r2SCAN meta-GGA predicts that Mg2NiZn2 (C2/c) has a bare conduction-electron plasma energy E_p of 5.18 eV, a minimum unscreened plasma energy over polarizations of 4.75 eV, a lowest plasmon excitation energy of 12.52 eV, a localised surface plasmon Q factor (−ε_1/ε_2) for 633 nm light of 0.44, a fraction of incident sunlight absorbed by an opaque specimen of 28 % and a fraction of daylight transmitted by a 10-nm-thick film of 18 %. r2SCAN meta-GGA gives ZrAuGaAl (Pmmm) a bare conduction-electron plasma energy E_p of 5.18 eV, a minimum unscreened plasma energy over polarizations of 4.82 eV, a lowest plasmon excitation energy of 15.14 eV, a fraction of incident sunlight absorbed by an opaque specimen of 45 %, a fraction of daylight transmitted by a 10-nm-thick film of 24 % and a spectral width of the hyperbolic regime of 0.00 eV. r2SCAN meta-GGA gives NiBiAs (P21/c) a bare conduction-electron plasma energy E_p of 4.17 eV, a minimum unscreened plasma energy over polarizations of 3.96 eV, a lowest plasmon excitation energy of 17.64 eV, a fraction of incident sunlight absorbed by an opaque specimen of 38 %, a fraction of daylight transmitted by a 10-nm-thick film of 14 % and a spectral width of the hyperbolic regime of 0.00 eV. r2SCAN meta-GGA gives Hf4InC2Se (P-6m2) a bare conduction-electron plasma energy E_p of 3.22 eV, a minimum unscreened plasma energy over polarizations of 2.00 eV, a lowest plasmon excitation energy of 19.24 eV, a fraction of incident sunlight absorbed by an opaque specimen of 48 %, a fraction of daylight transmitted by a 10-nm-thick film of 29 % and a spectral width of the hyperbolic regime of 0.00 eV. r2SCAN meta-GGA gives Ti3NbFe4 (P4/mmm) a bare conduction-electron plasma energy E_p of 5.08 eV, a minimum unscreened plasma energy over polarizations of 4.82 eV, a lowest plasmon excitation energy of 15.59 eV, a fraction of incident sunlight absorbed by an opaque specimen of 42 %, a fraction of daylight transmitted by a 10-nm-thick film of 23 % and a spectral width of the hyperbolic regime of 0.00 eV. r2SCAN meta-GGA gives YTi2Ir3 (P4/mmm) a bare conduction-electron plasma energy E_p of 2.52 eV, a minimum unscreened plasma energy over polarizations of 1.92 eV, a lowest plasmon excitation energy of 12.82 eV, a fraction of incident sunlight absorbed by an opaque specimen of 44 %, a fraction of daylight transmitted by a 10-nm-thick film of 17 % and a spectral width of the hyperbolic regime of 0.00 eV. r2SCAN meta-GGA gives BaAu9Bi2 (R-3m) a bare conduction-electron plasma energy E_p of 3.39 eV, a minimum unscreened plasma energy over polarizations of 3.14 eV, a lowest plasmon excitation energy of 10.72 eV, a fraction of incident sunlight absorbed by an opaque specimen of 42 %, a fraction of daylight transmitted by a 10-nm-thick film of 21 % and a spectral width of the hyperbolic regime of 0.00 eV. r2SCAN meta-GGA gives Ta2Be17 (R-3m) a bare conduction-electron plasma energy E_p of 4.48 eV, a minimum unscreened plasma energy over polarizations of 4.37 eV, a lowest plasmon excitation energy of 20.34 eV, a fraction of incident sunlight absorbed by an opaque specimen of 44 %, a fraction of daylight transmitted by a 10-nm-thick film of 26 % and a spectral width of the hyperbolic regime of 0.00 eV.